With DFT-PBEsol, we obtain for a (100)-oriented surface of Al<sub>2</sub>CoCu in Pmn2<sub>1</sub> (6.2 Å film) an E<sub>vac</sub> − E<sub>F</sub> of 4.75 eV.